Relaxed structures from a DFT study of interstitial O near the interface of amorphous Al2O3 on bixbyite In2O3(001)

They can include metastable forms and reference structures, such as a clean host or a free molecule. Learned potentials proposed many of the starting structures, and made any amorphous part.

A periodic cell (Al44In48O139), relaxed in r2SCAN:
231
Lattice="10.1571 0 0 0 10.1571 0 0 0 26.5713" pbc="T T T"
O 9.578 3.178 0.008
O 1.958 4.516 0.124
O 6.5 3.961 0.189
O 3.807 9.506 0.446
In 0.129 4.944 1.029
In 2.597 7.839 1.127
In 0.168 9.832 1.073
In 7.869 2.678 1.159
In 2.719 2.828 1.178
In 5.267 5.445 1.171
In 7.611 7.689 1.152
In 5.265 0.56 1.286
O 9.29 1.229 2.118
O 6.312 9.071 2.131
O 4.18 4.049 2.222
O 1.179 6.443 2.167
O 3.993 6.794 2.421
O 8.764 4.14 2.486
O 6.749 6.299 2.513
O 9.059 8.634 2.466
O 1.639 9.213 2.475
O 3.629 1.372 2.561
O 1.369 3.648 2.626
O 6.483 1.722 2.654
In 7.808 0.107 3.335
In 2.649 5.248 3.334
In 9.979 2.691 3.673
In 5.509 7.745 3.675
In 0.446 7.761 3.692
In 4.897 2.697 3.759
In 2.652 0.189 4.019
In 7.774 5.219 4.043
O 1.335 1.734 4.844
O 6.429 3.682 4.832
O 9.08 6.808 4.817
O 3.992 8.745 4.765
O 8.736 1.273 4.871
O 3.643 4.149 4.919
O 1.71 6.361 4.9
O 6.779 9.187 4.865
O 6.313 6.439 5.248
O 1.239 9.125 5.233
O 4.089 1.354 5.295
O 9.199 4.036 5.264
In 0.138 0.511 6.23
In 2.679 2.719 6.242
In 7.768 2.699 6.226
In 5.215 4.907 6.247
In 0.141 5.587 6.235
In 2.664 7.788 6.223
In 7.738 7.779 6.223
In 5.219 9.974 6.21
O 6.33 1.368 7.184
O 1.259 4.059 7.221
O 4.092 6.45 7.204
O 9.171 9.126 7.183
O 1.709 1.291 7.59
O 6.796 4.131 7.565
O 8.725 6.369 7.566
O 6.401 8.76 7.634
O 3.635 9.216 7.552
O 9.107 1.74 7.651
O 4.019 3.677 7.686
O 1.331 6.826 7.66
In 7.746 0.173 8.405
In 2.676 5.257 8.442
In 0.493 2.712 8.77
In 5.571 2.714 8.778
In 4.857 7.804 8.756
In 9.944 7.797 8.765
In 2.674 0.178 9.109
In 7.764 5.257 9.099
O 6.413 6.839 9.842
O 6.792 1.294 9.943
O 4.012 1.747 9.933
O 9.117 3.68 9.876
O 1.324 8.772 9.891
O 8.718 9.226 9.944
O 1.712 4.14 9.995
O 3.632 6.394 9.973
O 6.367 4.077 10.314
O 9.191 6.448 10.34
O 4.085 9.165 10.322
O 1.248 1.377 10.364
In 5.194 0.545 11.321
In 2.676 2.695 11.348
In 7.791 2.726 11.278
In 0.142 4.895 11.308
In 5.252 5.625 11.285
In 2.679 7.835 11.3
In 7.726 7.804 11.284
In 0.116 10.007 11.307
O 4.136 4.053 12.174
O 6.281 9.147 12.23
O 1.238 6.444 12.34
O 9.183 1.387 12.379
O 6.424 1.83 12.621
O 6.806 6.378 12.616
O 8.764 4.132 12.654
O 4.027 6.894 12.688
O 9.095 8.777 12.653
O 1.681 9.206 12.66
O 3.622 1.328 12.849
O 1.37 3.667 12.772
In 7.673 0.15 13.421
In 2.739 5.289 13.39
In 4.934 2.772 13.832
In 0.406 7.749 13.802
In 9.994 2.749 13.929
In 5.51 7.764 13.929
In 7.887 5.327 14.164
In 2.552 0.092 14.274
O 3.904 4.331 14.827
O 8.934 6.991 14.897
O 6.973 8.982 14.872
O 4.153 9.076 15.002
O 1.071 1.444 15.097
O 6.735 3.592 15.06
O 8.686 1.136 15.194
O 5.809 1.282 15.17
O 2.115 6.303 15.233
O 6.124 6.176 15.265
O 9.367 4.178 15.371
O 1.111 8.932 15.43
Al 7.265 2.025 15.774
Al 7.988 8.089 15.929
Al 4.775 0.198 16.054
Al 10.138 0.19 16.092
Al 5.998 4.735 16.223
O 3.348 1.209 16.29
Al 3.101 4.973 16.29
O 1.65 3.914 16.447
Al 1.731 7.354 16.648
Al 1.912 2.12 16.754
Al 0.092 4.796 16.753
O 9.125 9.066 16.907
O 4.641 4.078 17.152
O 0.197 6.523 17.242
O 7.029 7.632 17.334
O 7.456 4.88 17.36
O 0.614 1.097 17.535
O 7.338 2.094 17.538
O 5.647 9.99 17.508
O 3.062 6.253 17.569
O 1.444 8.576 17.969
Al 9.847 8.107 18.316
Al 8.015 3.507 18.405
O 9.789 3.971 18.363
Al 7.441 6.308 18.37
O 2.425 2.788 18.512
Al 5.867 8.437 18.454
Al 4.149 3.204 18.592
Al 6.544 0.865 18.693
O 4.194 8.217 18.932
O 5.927 6.478 19.222
Al 0.738 0.676 19.265
Al 3.817 6.403 19.282
Al 2.582 8.732 19.281
O 5.016 1.809 19.384
O 8.758 6.952 19.393
Al 1.09 3.558 19.453
O 6.832 9.417 19.551
O 9.734 9.486 19.61
O 6.899 3.906 19.693
O 4.201 4.562 19.703
O 2.432 0.248 19.778
O 7.713 1.444 20.021
O 2.192 7.206 20.048
O 0.269 2.142 20.171
O 1.813 4.687 20.6
Al 5.894 5.264 20.608
Al 8.22 9.838 20.643
Al 3.943 0.965 20.773
Al 6.477 2.547 20.901
O 4.374 6.333 21.197
Al 8.492 6.804 21.202
Al 1.545 6.289 21.389
O 3.087 2.386 21.502
Al 3.611 4.179 21.473
Al 9.283 2.256 21.578
O 5.557 1.184 21.734
O 7.258 5.698 21.672
O 5.43 3.902 21.78
O 7.854 8.382 21.775
O 3.758 9.454 21.778
O 9.991 6.137 21.883
O 9.141 0.528 22.011
O 7.772 2.956 22.064
Al 4.003 7.69 22.243
O 0.204 3.353 22.513
O 2.304 7.326 22.666
O 1.478 0.886 22.939
Al 1.873 2.75 22.874
O 2.767 4.413 23.03
Al 6.924 4.161 23.093
Al 2.937 10.106 23.196
Al 9.94 4.944 23.299
Al 10.123 0.063 23.39
Al 6.956 8.268 23.351
Al 5.715 1.144 23.484
O 5.239 7.706 23.535
O 0.087 8.562 23.921
O 6.888 9.983 23.999
O 4.087 0.89 24.127
O 8.453 4.613 24.112
O 6.18 2.681 24.171
O 6.184 5.35 24.151
O 0.832 5.827 24.419
O 8.006 7.338 24.393
Al 1.646 7.656 24.386
O 1.662 2.959 24.647
O 2.569 9.212 24.616
O 9.452 1.019 24.774
Al 2.414 4.679 24.938
Al 4.974 6.317 24.913
O 3.062 6.563 24.906
Al 7.584 5.755 25.235
Al 7.902 0.317 25.399
Al 9.47 7.739 25.407
O 4.221 4.542 25.465
Al 0.428 2.178 25.605
Al 5.328 3.189 25.638
Al 3.201 0.408 25.76
O 3.755 6.966 26.139
O 6.253 6.664 26.277
O 0.937 7.985 26.255
O 8.631 9.114 26.312
O 4.212 1.953 26.435
O 1.546 1.071 26.533
O 6.929 1.145 26.541
O 8.879 6.301 26.517

A periodic cell (Al44In48O139, charge +1, net moment 1 μB), relaxed in r2SCAN:
231
Lattice="10.1571 0 0 0 10.1571 0 0 0 26.5713" pbc="T T T"
O 6.418 3.955 0.203
O 1.918 4.446 0.306
O 3.875 9.425 0.376
In 2.659 7.746 1.014
In 7.867 2.674 1.145
In 0.058 4.941 1.123
In 0.222 9.843 1.092
In 7.631 7.755 1.182
In 5.282 0.538 1.285
In 2.683 2.743 1.297
In 5.399 5.379 1.385
O 9.308 1.244 2.104
O 1.188 6.427 2.149
O 6.317 9.074 2.147
O 4.174 3.996 2.268
O 4.016 6.759 2.375
O 1.716 9.16 2.437
O 8.719 4.13 2.498
O 9.087 8.665 2.486
O 3.658 1.303 2.576
O 6.497 1.713 2.641
O 6.83 6.347 2.569
O 1.348 3.627 2.716
In 7.827 0.113 3.355
In 2.648 5.225 3.356
In 9.965 2.663 3.721
In 0.478 7.753 3.682
In 5.519 7.755 3.707
In 4.914 2.652 3.802
In 2.656 0.139 4.034
In 7.798 5.217 4.109
O 6.441 3.669 4.838
O 9.105 6.807 4.822
O 3.998 8.715 4.777
O 8.737 1.263 4.887
O 1.344 1.692 4.852
O 3.654 4.126 4.932
O 1.724 6.351 4.896
O 6.786 9.182 4.87
O 1.243 9.099 5.232
O 4.09 1.323 5.304
O 9.207 4.023 5.284
O 6.316 6.429 5.261
In 2.668 7.769 6.243
In 7.751 7.774 6.237
In 5.224 9.959 6.236
In 0.151 0.488 6.251
In 2.679 2.698 6.253
In 7.771 2.689 6.258
In 5.214 4.892 6.266
In 0.156 5.581 6.251
O 6.332 1.358 7.194
O 1.264 4.043 7.219
O 4.095 6.436 7.211
O 9.178 9.113 7.19
O 1.712 1.275 7.597
O 6.795 4.122 7.569
O 8.728 6.354 7.565
O 6.406 8.747 7.639
O 3.635 9.203 7.557
O 9.112 1.721 7.657
O 4.02 3.659 7.691
O 1.334 6.812 7.666
In 7.748 0.163 8.42
In 2.681 5.239 8.453
In 0.495 2.7 8.779
In 5.567 2.702 8.793
In 4.858 7.792 8.768
In 9.947 7.783 8.778
In 2.676 0.165 9.12
In 7.764 5.247 9.105
O 6.415 6.827 9.841
O 4.01 1.732 9.937
O 9.111 3.668 9.868
O 1.325 8.761 9.895
O 8.719 9.215 9.945
O 6.787 1.281 9.952
O 1.71 4.127 9.993
O 3.631 6.383 9.974
O 6.364 4.067 10.312
O 9.188 6.44 10.34
O 4.086 9.152 10.326
O 1.249 1.365 10.366
In 5.19 0.535 11.333
In 7.782 2.716 11.28
In 0.136 4.884 11.302
In 5.248 5.612 11.285
In 2.678 7.823 11.304
In 7.722 7.798 11.284
In 0.115 10.001 11.309
In 2.676 2.682 11.351
O 4.138 4.036 12.165
O 6.277 9.137 12.237
O 1.231 6.435 12.334
O 9.175 1.377 12.373
O 6.421 1.82 12.64
O 8.749 4.126 12.633
O 6.796 6.375 12.608
O 9.089 8.778 12.648
O 4.026 6.885 12.688
O 1.678 9.194 12.667
O 3.625 1.308 12.849
O 1.358 3.655 12.755
In 7.669 0.142 13.425
In 2.734 5.275 13.365
In 0.398 7.748 13.789
In 4.924 2.75 13.851
In 9.985 2.736 13.903
In 5.509 7.764 13.929
In 7.868 5.324 14.139
In 2.572 0.066 14.274
O 3.837 4.275 14.806
O 8.918 6.997 14.864
O 6.97 8.987 14.887
O 4.154 9.051 15.021
O 1.079 1.423 15.065
O 6.714 3.591 15.073
O 8.688 1.149 15.194
O 5.802 1.259 15.21
O 2.137 6.298 15.223
O 9.335 4.174 15.321
O 6.108 6.18 15.259
O 1.118 8.909 15.45
Al 7.257 2.023 15.773
Al 8.003 8.094 15.93
Al 4.784 0.153 16.095
Al 10.139 0.204 16.07
Al 6.016 4.759 16.235
O 3.358 1.19 16.297
Al 3.064 4.958 16.262
O 1.607 3.901 16.406
Al 1.678 7.337 16.616
Al 1.917 2.116 16.697
Al 0.056 4.805 16.683
O 9.144 9.09 16.902
O 4.628 4.113 17.114
O 0.124 6.532 17.167
O 7.45 4.891 17.375
O 7.089 7.632 17.355
O 0.628 1.113 17.506
O 7.308 2.078 17.547
O 2.888 6.172 17.612
O 5.586 9.906 17.591
O 1.482 8.476 18.027
O 9.754 3.971 18.282
Al 9.872 8.164 18.318
Al 8 3.497 18.389
Al 7.613 6.333 18.372
O 2.434 2.807 18.461
Al 4.164 3.184 18.522
Al 5.896 8.321 18.575
Al 6.532 0.833 18.701
O 4.191 8.036 19.044
Al 0.785 0.782 19.242
Al 1.084 3.66 19.303
Al 2.638 8.783 19.278
O 5.035 1.83 19.367
Al 3.334 6.162 19.369
O 6.243 6.615 19.392
O 8.939 6.962 19.415
O 4.268 4.524 19.648
O 6.873 9.436 19.593
O 9.796 9.582 19.564
O 2.486 0.328 19.687
O 6.961 3.941 19.726
O 7.759 1.488 20.032
O 1.816 5.056 20.117
O 0.325 2.264 20.163
O 2.281 7.471 20.453
Al 5.968 5.34 20.576
Al 8.322 9.886 20.602
Al 3.935 1.065 20.746
Al 6.517 2.587 20.904
O 4.3 6.208 21.18
Al 8.612 6.789 21.201
Al 3.759 4.252 21.433
Al 9.265 2.313 21.545
O 3.116 2.51 21.506
O 5.548 1.257 21.724
O 7.317 5.738 21.734
Al 1.654 6.128 21.669
Al 3.704 7.788 21.747
O 8.092 8.421 21.726
O 3.658 9.602 21.722
O 5.49 3.969 21.79
O 9.228 0.584 21.995
O 10.056 6.118 22.006
O 7.758 2.975 22.126
O 0.133 3.417 22.523
O 2.473 4.678 22.598
Al 1.824 2.89 22.804
O 5.407 8.062 22.806
O 2.455 7.319 22.899
O 1.53 1.017 22.986
Al 6.904 4.276 23.087
Al 2.973 0.045 23.222
Al 7.192 8.473 23.237
Al 0.035 0.127 23.401
Al 9.915 4.968 23.422
Al 5.776 1.253 23.464
O 7.011 10.125 23.929
O 0.141 8.617 23.96
O 6.048 5.531 24.11
O 4.185 0.903 24.151
O 6.143 2.808 24.178
O 8.363 4.743 24.172
O 5.212 7.906 24.153
O 7.975 7.458 24.405
O 1.666 3.176 24.593
O 0.848 5.862 24.559
Al 1.784 7.7 24.555
O 2.563 9.329 24.649
O 9.519 1.093 24.785
Al 4.739 6.188 25.088
Al 2.284 4.85 25.222
Al 7.457 5.918 25.228
O 4.086 4.496 25.338
Al 7.962 0.405 25.397
Al 9.473 7.827 25.413
O 3.073 6.721 25.539
Al 0.493 2.275 25.593
Al 5.255 3.178 25.655
Al 3.25 0.438 25.784
O 0.898 8.095 26.327
O 8.623 9.188 26.324
O 6.011 6.646 26.35
O 1.599 1.16 26.534
O 6.906 1.194 26.495
O 4.196 1.95 26.478
O 8.778 6.39 26.519
O 9.569 3.232 26.556

A periodic cell (Al44In48O139, charge +1, net moment 1 μB), relaxed in r2SCAN:
231
Lattice="10.1571 0 0 0 10.1571 0 0 0 26.5713" pbc="T T T"
O 1.954 4.459 0.027
O 3.232 6.355 0.016
O 6.426 4.026 0.146
O 3.832 9.485 0.382
In 7.842 2.738 1.125
In 0.107 4.994 1.059
In 7.568 7.744 1.149
In 0.124 9.872 1.083
In 2.702 2.77 1.229
In 5.244 5.516 1.219
In 2.592 7.956 1.232
In 5.269 0.592 1.258
O 9.258 1.284 2.091
O 6.282 9.112 2.131
O 4.132 4.08 2.194
O 1.157 6.471 2.18
O 8.733 4.181 2.46
O 6.74 6.348 2.502
O 3.974 6.849 2.515
O 9.033 8.675 2.465
O 1.598 9.293 2.503
O 3.641 1.359 2.558
O 6.467 1.776 2.623
O 1.336 3.689 2.571
In 7.784 0.157 3.338
In 2.629 5.282 3.366
In 9.956 2.724 3.668
In 0.412 7.8 3.717
In 5.504 7.795 3.718
In 4.892 2.731 3.76
In 7.761 5.257 4.048
In 2.646 0.226 4.066
O 1.327 1.782 4.829
O 6.421 3.718 4.822
O 9.056 6.839 4.818
O 3.976 8.792 4.788
O 8.727 1.311 4.858
O 3.635 4.173 4.907
O 1.683 6.4 4.907
O 6.769 9.227 4.867
O 9.193 4.07 5.242
O 6.308 6.469 5.248
O 1.223 9.159 5.241
O 4.086 1.397 5.294
In 0.126 0.548 6.238
In 7.761 2.735 6.232
In 2.651 7.819 6.243
In 7.729 7.812 6.241
In 5.208 10.013 6.233
In 2.671 2.752 6.255
In 5.209 4.937 6.257
In 0.127 5.613 6.251
O 6.329 1.402 7.182
O 1.25 4.085 7.219
O 4.083 6.479 7.2
O 9.165 9.155 7.182
O 1.705 1.314 7.583
O 9.102 1.772 7.642
O 6.793 4.163 7.558
O 8.717 6.395 7.566
O 6.392 8.79 7.636
O 3.628 9.245 7.559
O 4.017 3.707 7.681
O 1.322 6.85 7.663
In 7.746 0.2 8.413
In 2.671 5.282 8.451
In 0.492 2.733 8.779
In 5.567 2.739 8.786
In 4.855 7.826 8.768
In 9.94 7.822 8.777
In 2.668 0.199 9.118
In 7.766 5.277 9.106
O 6.415 6.857 9.84
O 6.789 1.315 9.94
O 4.012 1.764 9.927
O 9.115 3.698 9.873
O 1.326 8.789 9.896
O 8.717 9.247 9.945
O 1.713 4.155 9.994
O 3.634 6.412 9.972
O 6.369 4.093 10.31
O 9.195 6.465 10.34
O 4.083 9.182 10.325
O 1.247 1.395 10.362
In 5.197 0.558 11.324
In 7.795 2.74 11.281
In 0.146 4.911 11.313
In 5.254 5.637 11.287
In 2.681 7.848 11.308
In 7.728 7.818 11.288
In 0.119 10.022 11.314
In 2.681 2.708 11.351
O 4.142 4.061 12.171
O 6.284 9.158 12.231
O 1.245 6.454 12.347
O 9.184 1.397 12.379
O 6.43 1.839 12.618
O 8.773 4.139 12.648
O 6.814 6.384 12.612
O 4.033 6.902 12.687
O 9.098 8.788 12.654
O 1.683 9.218 12.665
O 3.631 1.333 12.845
O 1.378 3.677 12.771
In 7.673 0.156 13.427
In 2.749 5.295 13.393
In 4.944 2.773 13.834
In 0.409 7.762 13.802
In 10.008 2.745 13.923
In 5.523 7.763 13.927
In 7.9 5.329 14.157
In 2.574 0.089 14.275
O 3.923 4.336 14.824
O 8.949 6.989 14.895
O 6.984 8.979 14.878
O 4.169 9.068 15.001
O 1.086 1.434 15.09
O 6.752 3.59 15.056
O 8.704 1.129 15.194
O 5.833 1.275 15.164
O 2.142 6.292 15.249
O 6.148 6.183 15.267
O 9.379 4.171 15.362
O 1.135 8.918 15.446
Al 7.286 2.024 15.768
Al 8 8.08 15.931
Al 4.802 0.187 16.047
Al 10.151 0.179 16.086
Al 6.014 4.735 16.212
O 3.376 1.205 16.275
Al 3.115 4.968 16.291
O 1.666 3.901 16.445
Al 1.931 2.103 16.735
Al 0.109 4.787 16.737
Al 1.742 7.346 16.652
O 9.143 9.054 16.911
O 4.661 4.072 17.138
O 0.204 6.511 17.237
O 7.054 7.623 17.347
O 7.466 4.873 17.359
O 0.641 1.074 17.526
O 7.358 2.08 17.536
O 5.661 9.975 17.513
O 3.064 6.231 17.595
O 1.463 8.533 18.009
O 9.801 3.948 18.341
Al 9.862 8.084 18.316
Al 8.031 3.5 18.387
Al 7.468 6.296 18.375
O 2.453 2.755 18.494
Al 5.883 8.423 18.457
Al 4.173 3.177 18.559
Al 6.577 0.848 18.684
O 4.216 8.186 18.951
Al 0.766 0.647 19.248
O 5.964 6.462 19.244
Al 3.84 6.37 19.285
Al 2.603 8.7 19.314
O 5.051 1.798 19.378
Al 1.103 3.535 19.405
O 8.791 6.922 19.408
O 6.846 9.407 19.558
O 9.754 9.466 19.609
O 6.935 3.883 19.698
O 4.24 4.53 19.678
O 2.462 0.23 19.769
O 7.754 1.427 20.031
O 0.301 2.116 20.157
O 2.254 7.218 20.175
O 1.834 4.675 20.523
Al 5.935 5.234 20.604
Al 8.244 9.801 20.636
Al 3.961 0.943 20.739
Al 6.479 2.523 20.887
O 4.398 6.276 21.202
Al 8.55 6.764 21.213
Al 3.63 4.148 21.409
Al 9.254 2.214 21.514
O 3.107 2.363 21.482
Al 1.639 6.207 21.482
O 5.56 1.159 21.717
O 7.315 5.644 21.68
O 5.439 3.88 21.776
O 7.883 8.341 21.774
O 3.767 9.438 21.769
O 10.058 6.131 21.936
O 9.14 0.494 22.011
O 7.766 2.906 22.072
Al 4.021 7.682 22.181
O 0.166 3.33 22.474
Al 1.822 2.702 22.76
O 2.411 7.267 22.809
O 1.475 0.857 22.88
O 2.647 4.446 22.892
Al 6.983 4.152 23.068
Al 2.945 10.102 23.176
Al 9.991 4.926 23.314
Al 6.966 8.267 23.33
Al 10.132 0.033 23.376
Al 5.723 1.148 23.461
O 5.253 7.67 23.481
O 0.097 8.529 23.931
O 6.883 9.98 23.986
O 4.097 0.888 24.111
O 8.507 4.629 24.14
O 6.243 5.326 24.129
O 6.202 2.672 24.166
O 7.982 7.358 24.423
O 0.962 5.784 24.457
Al 1.683 7.67 24.48
O 1.651 2.914 24.568
O 2.515 9.28 24.625
O 9.463 1.006 24.77
Al 2.38 4.583 24.776
Al 4.981 6.277 24.779
O 4.152 4.548 25.155
Al 7.577 5.763 25.239
O 3.285 6.847 25.259
Al 7.885 0.348 25.375
Al 9.44 7.796 25.424
Al 0.422 2.176 25.582
Al 5.285 3.239 25.563
Al 3.199 0.44 25.735
O 6.071 6.707 26.227
O 0.904 8.021 26.285
O 8.59 9.15 26.318
O 4.187 1.998 26.41
O 6.929 1.189 26.524
O 8.824 6.335 26.534
O 1.552 1.113 26.552
O 9.62 3.232 26.561

A periodic cell (Al44In48O139, charge +1, net moment 1 μB), relaxed in r2SCAN:
231
Lattice="10.1571 0 0 0 10.1571 0 0 0 26.5713" pbc="T T T"
O 1.608 1.177 -0.001
O 6.565 4.109 0.06
O 2.068 4.529 0.18
O 3.887 9.461 0.347
In 0.142 4.985 1.016
In 2.647 7.769 0.954
In 0.203 9.825 1.042
In 7.915 2.721 1.104
In 2.715 2.788 1.221
In 7.611 7.768 1.164
In 5.295 0.568 1.253
In 5.354 5.434 1.278
O 9.317 1.255 2.059
O 1.209 6.438 2.115
O 6.314 9.108 2.144
O 4.226 4.019 2.216
O 4.006 6.792 2.339
O 1.715 9.169 2.406
O 3.674 1.338 2.543
O 8.772 4.159 2.454
O 6.8 6.343 2.529
O 9.081 8.673 2.47
O 6.523 1.759 2.598
O 1.378 3.661 2.625
In 7.834 0.136 3.321
In 2.674 5.248 3.31
In 0.488 7.766 3.644
In 9.996 2.687 3.656
In 5.526 7.761 3.677
In 4.934 2.671 3.762
In 2.673 0.152 3.982
In 7.812 5.224 4.05
O 8.764 1.277 4.85
O 1.363 1.714 4.809
O 6.461 3.678 4.817
O 9.12 6.811 4.795
O 4.012 8.726 4.756
O 3.669 4.137 4.893
O 1.739 6.359 4.864
O 6.805 9.195 4.854
O 9.227 4.03 5.242
O 6.335 6.437 5.234
O 1.262 9.113 5.204
O 4.112 1.332 5.274
In 0.167 0.496 6.21
In 2.699 2.701 6.215
In 7.796 2.693 6.22
In 5.237 4.896 6.232
In 0.173 5.582 6.213
In 2.684 7.775 6.21
In 7.771 7.777 6.205
In 5.242 9.963 6.207
O 6.358 1.355 7.174
O 1.28 4.042 7.197
O 4.112 6.434 7.189
O 9.203 9.115 7.177
O 6.815 4.117 7.55
O 8.747 6.353 7.547
O 3.658 9.197 7.542
O 1.733 1.272 7.572
O 9.131 1.721 7.631
O 1.354 6.81 7.64
O 6.429 8.743 7.625
O 4.04 3.655 7.662
In 7.774 0.156 8.398
In 2.698 5.233 8.422
In 4.884 7.781 8.743
In 0.518 2.689 8.753
In 5.586 2.691 8.76
In 9.966 7.772 8.753
In 2.694 0.154 9.097
In 7.789 5.233 9.081
O 6.434 6.811 9.84
O 6.806 1.263 9.937
O 4.035 1.719 9.921
O 9.133 3.646 9.861
O 1.347 8.739 9.89
O 8.74 9.2 9.947
O 1.734 4.113 9.976
O 3.655 6.363 9.956
O 6.386 4.048 10.295
O 9.214 6.421 10.326
O 4.108 9.138 10.312
O 1.267 1.344 10.354
In 5.214 0.517 11.317
In 2.701 2.666 11.33
In 7.795 2.69 11.261
In 0.156 4.861 11.286
In 5.271 5.586 11.267
In 2.711 7.801 11.282
In 7.747 7.774 11.274
In 0.141 9.966 11.3
O 4.163 4.014 12.166
O 6.301 9.115 12.234
O 1.258 6.404 12.338
O 9.186 1.326 12.36
O 6.44 1.801 12.638
O 8.769 4.094 12.627
O 6.839 6.347 12.617
O 1.373 3.627 12.741
O 4.055 6.856 12.67
O 9.121 8.709 12.677
O 1.715 9.171 12.665
O 3.64 1.285 12.84
In 7.68 0.116 13.428
In 2.763 5.245 13.365
In 0.471 7.731 13.783
In 4.926 2.708 13.864
In 10.012 2.673 13.87
In 5.52 7.728 13.923
In 7.841 5.238 14.141
In 2.595 0.052 14.279
O 3.825 4.236 14.816
O 7.056 8.87 14.841
O 8.993 6.928 15.014
O 4.182 9.027 15.018
O 1.069 1.364 15.059
O 6.665 3.548 15.092
O 8.681 1.089 15.199
O 5.839 1.175 15.203
O 2.197 6.317 15.225
O 9.256 4.031 15.312
O 6.149 6.14 15.251
O 1.088 8.871 15.468
Al 7.265 1.992 15.786
Al 7.976 8.069 16.031
Al 4.779 0.127 16.12
Al 10.128 0.174 16.085
O 3.354 1.17 16.257
O 1.579 3.828 16.319
Al 6.009 4.739 16.267
Al 3.024 4.927 16.275
Al 1.619 7.304 16.635
Al 1.919 2.081 16.709
Al 0.012 4.625 16.656
O 0.002 6.412 16.896
O 9.104 9.087 16.963
O 4.592 4.148 17.133
O 7.452 4.873 17.395
O 7.011 7.604 17.393
O 0.62 1.096 17.517
O 7.29 2.067 17.55
O 5.545 9.89 17.631
O 2.664 6.06 17.677
O 1.362 8.427 18.042
O 9.764 3.959 18.314
Al 7.975 3.466 18.445
Al 7.558 6.313 18.423
O 2.414 2.841 18.454
Al 9.779 8.329 18.474
Al 4.149 3.244 18.58
Al 6.493 0.828 18.736
Al 5.816 8.301 18.652
O 4.073 7.963 18.97
Al 0.767 0.82 19.276
O 4.99 1.854 19.378
Al 1.095 3.657 19.389
Al 3.256 6.215 19.438
O 6.199 6.63 19.444
O 8.927 6.976 19.395
Al 2.54 8.728 19.363
O 6.858 9.421 19.611
O 9.744 9.678 19.641
O 2.444 0.311 19.675
O 6.908 3.972 19.728
O 4.262 4.608 19.663
O 7.69 1.506 20.017
O 0.29 2.277 20.198
O 2.008 7.352 20.304
O 1.891 4.89 20.369
Al 5.891 5.371 20.633
Al 8.248 9.896 20.706
Al 3.88 1.046 20.801
Al 6.452 2.604 20.9
O 4.134 6.228 21.28
Al 8.598 6.808 21.251
O 3.053 2.534 21.518
Al 3.641 4.318 21.47
Al 9.256 2.345 21.601
O 5.497 1.268 21.721
Al 1.667 6.255 21.712
O 3.556 9.593 21.748
O 5.419 3.985 21.796
O 7.29 5.728 21.764
O 8.227 8.433 21.81
O 5.788 8.233 21.853
O 9.135 0.641 22.045
O 10.047 6.1 22.006
O 7.732 3.008 22.082
Al 4.06 7.815 22.205
O 0.128 3.425 22.584
Al 1.81 2.856 22.852
O 2.52 4.689 22.869
O 2.394 7.433 22.892
O 1.437 0.998 22.964
Al 6.868 4.243 23.063
Al 2.865 0.006 23.234
Al 6.932 8.348 23.201
Al 10.109 0.095 23.405
Al 9.858 4.988 23.422
Al 5.702 1.181 23.458
O 5.004 7.886 23.805
O 6.917 10.065 23.942
O 0.054 8.585 23.966
O 4.091 0.907 24.134
O 6.129 2.755 24.131
O 8.3 4.711 24.169
O 5.93 5.422 24.159
O 7.831 7.365 24.403
O 1.71 3.095 24.631
O 0.783 5.865 24.569
Al 1.698 7.745 24.56
O 2.415 9.396 24.71
O 9.483 1.06 24.821
Al 2.325 4.864 24.997
Al 4.766 6.556 24.981
Al 7.403 5.791 25.329
Al 7.891 0.375 25.365
O 4.209 4.603 25.352
Al 9.356 7.783 25.365
O 3.05 6.795 25.479
Al 0.494 2.232 25.582
Al 5.349 3.204 25.628
Al 3.232 0.471 25.763
O 5.993 6.755 26.33
O 0.809 8.077 26.335
O 8.539 9.16 26.304
O 4.242 2.011 26.446
O 6.908 1.269 26.469
O 9.633 3.27 26.526
O 8.752 6.356 26.528
